Computed values

Q: What does LAK on r2SCAN geometries give for an O atom (neighbours Ga at 1.89 Å (which has 4 O), Ga at 2.03 Å (5 O), Zn at 2.10 Å (4 O), In at 2.41 Å (4 O); 2.1 Å from the defect) at an O vacancy (charge +1; the missing O was bonded to 1 In and 2 Ga; nearest metals In at 1.4 Å, Ga at 2.0 Å, Ga at 2.4 Å, In at 3.3 Å and Zn at 3.5 Å) in amorphous In-Ga-Zn-O (In:Ga:Zn = 2:3:1) (remark: not checked against measurements; a learned potential made the glass; this form is never the stable one in HSE06)?
A: The Fermi contact coupling A_iso of ¹⁷O is -58.6 MHz, the ¹⁷O hyperfine coupling Axx (smallest-magnitude principal value) is -42.0 MHz, the ¹⁷O hyperfine tensor eigenvalue of second-largest magnitude is -42.8 MHz and the oxygen-17 principal hyperfine parameter A of largest magnitude is -91.0 MHz.